Relaxed structures from a DFT study of Sb on S's site in Ge4SeS3 (P-1)

They can include metastable forms and reference structures, such as a clean host or a free molecule. Learned potentials proposed many of the starting structures, and made any amorphous part.

A periodic cell (Ge32S23SbSe8, charge -1), relaxed in HSE06:
64
Lattice="2.3529 -11.3034 -0.0003 -11.5463 -0.0593 -0.0006 -3.515 2.8268 -10.6645" pbc="T T T"
Ge -4.614 -4.559 -9.506
Ge -6.864 -7.425 -9.401
Ge -1.124 -7.367 -9.436
Ge -10.341 -4.649 -9.371
Ge -8.038 -1.798 -9.422
Ge -2.284 -1.744 -9.403
Ge -11.482 1.016 -9.366
Ge -5.664 1.038 -9.344
S -9.231 -7.877 -9.072
S -10.413 -2.223 -9.076
S -13.866 0.616 -9.067
S -8.064 0.624 -9.077
S -3.453 -7.852 -9.044
S -12.731 -5.031 -9.041
S -6.971 -5.024 -9.044
S -4.646 -2.155 -9.028
Se -0.585 -7.77 -6.961
S -9.776 -5.033 -7.013
S -4.004 -5.025 -6.974
S -10.925 0.605 -7.027
S -5.148 0.624 -6.971
Se -6.356 -7.809 -6.925
Se -7.537 -2.156 -6.928
Se -1.774 -2.107 -6.924
Ge -9.635 -7.429 -6.708
Ge -3.836 -7.385 -6.671
Ge -7.407 -4.682 -6.685
Ge -1.671 -4.655 -6.667
Ge -10.809 -1.792 -6.717
Ge -5.015 -1.772 -6.666
Ge -8.558 0.976 -6.723
Ge -2.787 1.013 -6.696
Ge -1.881 -6.78 -4.071
Ge -9.951 -9.507 -3.982
Ge -4.165 -9.534 -3.991
Ge -7.677 -6.755 -3.966
Ge -11.061 -3.867 -3.982
Ge -5.274 -3.886 -3.965
Ge -8.852 -1.141 -3.974
Ge -3.123 -1.068 -3.98
S -1.789 -9.187 -3.754
Se -10.903 -6.4 -3.848
Se -12.155 -0.72 -3.755
S -7.589 -9.16 -3.667
Se -5.165 -6.41 -3.721
S -8.691 -3.525 -3.654
Se -6.357 -0.755 -3.73
S -2.924 -3.451 -3.646
S -4.664 -9.223 -1.619
S 1.065 -9.076 -1.634
S -8.082 -6.345 -1.607
S -5.753 -3.543 -1.596
S 0.018 -3.431 -1.616
S -9.265 -0.681 -1.62
S -3.5 -0.628 -1.622
Ge -1.314 -9.494 -1.398
Ge -10.518 -6.725 -1.358
Sb -2.196 -6.373 -1.424
Ge -7.02 -9.586 -1.329
Ge -8.144 -3.949 -1.301
Ge -2.377 -3.707 -1.291
Ge -11.613 -1.116 -1.282
Ge -4.832 -6.825 -1.219
Ge -5.829 -1.127 -1.244

A periodic cell (Ge32S23SbSe8, charge +3), relaxed in DD-RSH-CAM:
64
Lattice="2.3529 -11.3034 -0.0003 -11.5463 -0.0593 -0.0006 -3.515 2.8268 -10.6645" pbc="T T T"
Ge -1.104 -7.439 -9.534
Ge -2.327 -1.693 -9.475
Ge -6.758 -7.68 -9.39
Ge -4.37 -4.577 -9.387
Ge -8.102 -1.726 -9.391
Ge -5.702 1.033 -9.365
Ge -10.318 -4.452 -9.332
Ge -11.498 0.934 -9.344
S -12.58 -5.034 -9.16
S -9.149 -7.953 -9.076
S -3.444 -7.807 -9.102
S -4.666 -2.211 -9.09
S -13.913 0.637 -9.06
S -8.126 0.654 -9.052
S -6.775 -5.153 -9.048
S -10.469 -2.161 -9.037
S -9.744 -5.081 -7.148
S -3.94 -5 -7.064
Se -1.817 -2.112 -6.96
S -10.959 0.619 -6.969
S -5.204 0.644 -6.998
Se -6.315 -7.794 -6.88
Se -0.493 -7.82 -6.947
Se -7.584 -2.12 -6.931
Ge -3.805 -7.393 -6.751
Ge -9.494 -7.506 -6.739
Ge -1.586 -4.6 -6.736
Ge -5.057 -1.748 -6.694
Ge -2.821 0.924 -6.675
Ge -8.577 0.955 -6.655
Ge -7.449 -4.6 -6.609
Ge -10.876 -1.763 -6.591
Ge -1.545 -6.99 -4.583
Ge -9.83 -9.505 -3.952
Ge -4.128 -9.469 -3.961
Ge -5.39 -3.746 -3.97
Ge -8.912 -1.105 -3.954
Ge -3.172 -0.917 -4.005
Ge -11.164 -3.872 -3.943
S -1.698 -9.243 -3.819
Ge -7.521 -6.782 -3.791
Se -12.169 -0.727 -3.764
Se -10.823 -6.391 -3.713
Se -4.954 -6.246 -3.701
S -8.792 -3.511 -3.667
S -3.064 -3.297 -3.703
Se -6.389 -0.696 -3.726
S -7.45 -9.167 -3.572
Sb -2.886 -6.25 -2.067
S 1.201 -9.145 -1.574
S -5.822 -3.483 -1.603
S -0.189 -3.487 -1.607
S -9.327 -0.752 -1.575
S -3.516 -0.553 -1.621
S -8.013 -6.312 -1.504
S -4.645 -9.372 -1.431
Ge -1.225 -9.447 -1.412
Ge -2.622 -3.614 -1.359
Ge -8.207 -3.862 -1.315
Ge -0.159 -1.084 -1.278
Ge -7.03 -9.685 -1.237
Ge -10.361 -6.814 -1.188
Ge -5.876 -1.071 -1.235
Ge -4.552 -7.36 -0.243

A periodic cell (Ge32S23SbSe8, charge +2, net moment 1 μB), relaxed in DD-RSH-CAM:
64
Lattice="2.3529 -11.3034 -0.0003 -11.5463 -0.0593 -0.0006 -3.515 2.8268 -10.6645" pbc="T T T"
Ge -1.151 -7.388 -9.535
Ge -2.308 -1.722 -9.457
Ge -6.773 -7.645 -9.386
Ge -10.397 -4.533 -9.369
Ge -8.108 -1.758 -9.391
Ge -5.703 1.032 -9.374
Ge -4.377 -4.603 -9.347
Ge -11.485 0.948 -9.345
S -9.161 -7.937 -9.075
S -3.48 -7.817 -9.102
S -6.797 -5.151 -9.051
S -12.745 -5.019 -9.129
S -4.664 -2.218 -9.089
S -13.893 0.615 -9.076
S -8.116 0.639 -9.065
S -10.472 -2.188 -9.047
S -9.788 -5.057 -7.111
Se -0.519 -7.805 -6.992
S -3.996 -5.005 -7.011
S -10.946 0.605 -6.978
S -5.193 0.64 -7.009
Se -6.325 -7.81 -6.875
Se -7.583 -2.139 -6.927
Se -1.815 -2.105 -6.944
Ge -9.541 -7.473 -6.74
Ge -3.816 -7.407 -6.738
Ge -1.633 -4.608 -6.726
Ge -5.052 -1.754 -6.707
Ge -8.567 0.944 -6.674
Ge -2.811 0.952 -6.702
Ge -7.478 -4.631 -6.634
Ge -10.856 -1.784 -6.629
Ge -1.566 -6.951 -4.544
Ge -9.834 -9.51 -3.965
Ge -5.357 -3.792 -3.952
Ge -8.903 -1.109 -3.952
Ge -3.17 -0.915 -4.004
Ge -4.147 -9.468 -3.943
Ge -11.128 -3.878 -3.949
S -1.716 -9.231 -3.822
Ge -7.464 -6.776 -3.764
Se -10.765 -6.41 -3.781
Se -12.161 -0.729 -3.764
S -3.045 -3.291 -3.699
Se -6.383 -0.707 -3.736
S -7.451 -9.163 -3.573
Se -4.871 -6.271 -3.616
S -8.768 -3.508 -3.647
Sb -2.719 -6.235 -2.028
S 1.174 -9.135 -1.598
S -5.81 -3.486 -1.589
S -0.143 -3.486 -1.606
S -9.309 -0.738 -1.577
S -3.525 -0.548 -1.618
S -8.033 -6.325 -1.489
Ge -1.251 -9.442 -1.428
S -4.614 -9.349 -1.447
Ge -2.577 -3.597 -1.353
Ge -10.409 -6.798 -1.257
Ge -8.194 -3.872 -1.29
Ge -0.137 -1.085 -1.278
Ge -7.004 -9.667 -1.227
Ge -5.883 -1.063 -1.24
Ge -4.538 -7.262 -0.298

A periodic cell (Ge32S23SbSe8, charge +1), relaxed in DD-RSH-CAM:
64
Lattice="2.3529 -11.3034 -0.0003 -11.5463 -0.0593 -0.0006 -3.515 2.8268 -10.6645" pbc="T T T"
Ge -1.211 -7.327 -9.551
Ge -2.298 -1.739 -9.454
Ge -6.813 -7.589 -9.392
Ge -10.475 -4.595 -9.389
Ge -8.102 -1.78 -9.396
Ge -11.488 0.976 -9.359
Ge -5.705 1.035 -9.384
Ge -4.425 -4.622 -9.325
S -9.197 -7.908 -9.083
S -3.523 -7.825 -9.114
S -6.865 -5.132 -9.053
S -12.905 -4.982 -9.122
S -10.471 -2.195 -9.071
S -4.671 -2.212 -9.105
S -13.887 0.61 -9.098
S -8.103 0.627 -9.08
S -9.846 -5.015 -7.054
Se -0.564 -7.774 -7.038
S -4.066 -5.003 -6.977
S -10.939 0.605 -7.001
S -5.187 0.64 -7.02
Se -6.349 -7.817 -6.879
Se -7.588 -2.146 -6.922
Se -1.822 -2.089 -6.943
Ge -9.603 -7.426 -6.744
Ge -3.84 -7.411 -6.739
Ge -1.692 -4.609 -6.736
Ge -10.848 -1.79 -6.682
Ge -5.048 -1.761 -6.731
Ge -8.565 0.945 -6.697
Ge -2.81 0.991 -6.731
Ge -7.52 -4.649 -6.649
Ge -1.596 -6.906 -4.498
Ge -9.844 -9.509 -3.987
Ge -11.087 -3.886 -3.976
Ge -8.885 -1.122 -3.972
Ge -3.164 -0.924 -4.011
Ge -4.155 -9.476 -3.948
Ge -5.32 -3.837 -3.937
S -1.727 -9.224 -3.841
Se -10.718 -6.428 -3.835
Se -12.155 -0.725 -3.767
Se -6.374 -0.724 -3.757
Ge -7.422 -6.774 -3.746
S -3.017 -3.297 -3.696
S -7.459 -9.159 -3.601
S -8.737 -3.512 -3.643
Se -4.802 -6.294 -3.523
Sb -2.577 -6.244 -1.95
S 1.137 -9.121 -1.628
S -5.797 -3.487 -1.58
S -0.089 -3.474 -1.621
S -9.283 -0.736 -1.601
S -3.532 -0.55 -1.629
Ge -1.288 -9.441 -1.456
S -4.581 -9.344 -1.484
S -8.056 -6.34 -1.48
Ge -10.459 -6.784 -1.326
Ge -8.178 -3.884 -1.276
Ge -2.516 -3.594 -1.349
Ge -11.649 -1.141 -1.285
Ge -5.885 -1.055 -1.254
Ge -6.977 -9.66 -1.244
Ge -4.572 -7.167 -0.383

A periodic cell (Ge32S23SbSe8, net moment 1 μB), relaxed in DD-RSH-CAM:
64
Lattice="2.3529 -11.3034 -0.0003 -11.5463 -0.0593 -0.0006 -3.515 2.8268 -10.6645" pbc="T T T"
Ge -1.139 -7.36 -9.461
Ge -6.837 -7.431 -9.409
Ge -10.354 -4.646 -9.365
Ge -8.056 -1.79 -9.435
Ge -2.278 -1.764 -9.42
Ge -11.468 0.999 -9.37
Ge -5.689 1.049 -9.352
Ge -4.531 -4.624 -9.308
S -9.203 -7.879 -9.088
S -10.428 -2.223 -9.074
S -13.862 0.593 -9.078
S -8.082 0.635 -9.084
S -3.475 -7.823 -9.047
S -12.76 -5.023 -9.036
S -6.928 -5.019 -9.032
S -4.646 -2.201 -9.043
Se -0.56 -7.79 -6.99
S -9.787 -5.038 -7.009
S -10.927 0.604 -7.019
S -5.166 0.645 -6.982
Se -6.347 -7.806 -6.91
S -4.025 -5.009 -6.943
Se -7.559 -2.142 -6.931
Se -1.776 -2.117 -6.917
Ge -9.603 -7.443 -6.726
Ge -3.841 -7.405 -6.683
Ge -7.428 -4.669 -6.669
Ge -1.656 -4.646 -6.67
Ge -10.803 -1.794 -6.706
Ge -5.042 -1.753 -6.674
Ge -8.556 0.964 -6.715
Ge -2.787 0.991 -6.706
Ge -1.788 -6.849 -4.216
Ge -9.938 -9.508 -3.993
Ge -4.176 -9.53 -4.018
Ge -7.658 -6.751 -3.955
Ge -11.079 -3.851 -3.99
Ge -8.866 -1.126 -3.983
Ge -3.121 -1.07 -3.973
Se -10.869 -6.406 -3.863
Ge -5.298 -3.86 -3.924
S -1.77 -9.214 -3.811
S -7.581 -9.154 -3.663
Se -5.15 -6.382 -3.652
S -8.714 -3.514 -3.656
Se -12.149 -0.724 -3.748
Se -6.359 -0.746 -3.741
S -2.942 -3.452 -3.609
S -4.649 -9.236 -1.627
S 1.061 -9.074 -1.625
Sb -2.205 -6.367 -1.566
S -8.112 -6.335 -1.597
S -5.789 -3.518 -1.574
S 0.021 -3.429 -1.612
S -9.256 -0.685 -1.615
S -3.506 -0.607 -1.612
Ge -1.318 -9.467 -1.437
Ge 1.004 -6.674 -1.367
Ge -7.011 -9.595 -1.317
Ge -8.184 -3.928 -1.293
Ge -2.364 -3.69 -1.252
Ge -11.603 -1.109 -1.267
Ge -4.826 -6.862 -1.15
Ge -5.846 -1.091 -1.238

A periodic cell (Ge32S23SbSe8, charge -1), relaxed in DD-RSH-CAM:
64
Lattice="2.3529 -11.3034 -0.0003 -11.5463 -0.0593 -0.0006 -3.515 2.8268 -10.6645" pbc="T T T"
Ge -4.612 -4.563 -9.507
Ge -6.866 -7.426 -9.41
Ge -1.126 -7.366 -9.445
Ge -10.34 -4.651 -9.377
Ge -8.04 -1.799 -9.431
Ge -2.286 -1.744 -9.412
Ge -11.482 1.014 -9.371
Ge -5.66 1.034 -9.349
S -9.234 -7.877 -9.074
S -10.417 -2.223 -9.078
S -13.868 0.617 -9.072
S -8.064 0.625 -9.082
S -3.455 -7.855 -9.046
S -12.733 -5.029 -9.043
S -6.973 -5.024 -9.046
S -4.648 -2.157 -9.027
Se -0.587 -7.769 -6.962
S -9.777 -5.032 -7.012
S -4.005 -5.026 -6.972
S -10.923 0.604 -7.026
S -5.147 0.624 -6.967
Se -6.357 -7.808 -6.924
Se -7.539 -2.153 -6.928
Se -1.776 -2.103 -6.922
Ge -9.632 -7.43 -6.703
Ge -3.834 -7.389 -6.666
Ge -7.406 -4.683 -6.68
Ge -1.67 -4.655 -6.663
Ge -10.807 -1.794 -6.711
Ge -5.013 -1.773 -6.659
Ge -8.555 0.974 -6.72
Ge -2.784 1.01 -6.692
Ge -1.877 -6.784 -4.091
Ge -9.954 -9.506 -3.985
Ge -4.168 -9.533 -3.995
Ge -7.679 -6.755 -3.972
Ge -11.063 -3.865 -3.985
Ge -5.277 -3.884 -3.969
Ge -8.854 -1.14 -3.978
Ge -3.125 -1.064 -3.986
Se -10.896 -6.404 -3.853
S -1.79 -9.189 -3.757
Se -12.151 -0.722 -3.755
S -7.591 -9.16 -3.668
Se -5.161 -6.412 -3.721
S -8.692 -3.525 -3.654
Se -6.355 -0.757 -3.727
S -2.924 -3.448 -3.648
S -4.665 -9.225 -1.614
S 1.064 -9.077 -1.629
S -8.079 -6.346 -1.605
S -5.751 -3.545 -1.59
S 0.019 -3.429 -1.61
S -9.263 -0.681 -1.617
S -3.496 -0.626 -1.62
Ge -1.317 -9.49 -1.393
Ge -10.518 -6.724 -1.35
Sb -2.19 -6.371 -1.427
Ge -7.023 -9.585 -1.323
Ge -8.144 -3.948 -1.294
Ge -2.38 -3.696 -1.287
Ge -11.611 -1.113 -1.272
Ge -4.837 -6.827 -1.211
Ge -5.826 -1.127 -1.232
